Computed values

A substitutional lithium impurity in diamond (C) (charge 0, spin 3/2, about C3v symmetry, nucleus: C with 4 C at 1.53 to 1.55 Å, 2.33 Å from the atom with the most spin, mean of 3 alike) was studied in HSE06, where its principal ¹³C hyperfine coupling constant of smallest magnitude equals 9.09 MHz, its intermediate-magnitude principal value of the ¹³C hyperfine tensor equals 9.19 MHz, its largest-magnitude principal value of the ¹³C hyperfine tensor equals 15.4 MHz and its core-polarization contribution to the ¹³C isotropic hyperfine coupling constant equals -1.93 MHz.
A carbon-on-silicon antisite paired with a nitrogen dopant on a carbon site in 3C-CSi (F-43m, no. 216) (3C polytype, charge 0, spin 1/2, about C3v symmetry, nucleus: C with 4 Si at 1.87 to 1.89 Å, 3.55 Å from the atom with the most spin, mean of 3 alike) was studied in HSE06, where its principal ¹³C hyperfine coupling constant of smallest magnitude equals 8.72 MHz, its intermediate-magnitude principal value of the ¹³C hyperfine tensor equals 8.78 MHz, its largest-magnitude principal value of the ¹³C hyperfine tensor equals 9.41 MHz and its core-polarization contribution to the ¹³C isotropic hyperfine coupling constant equals 0.38 MHz.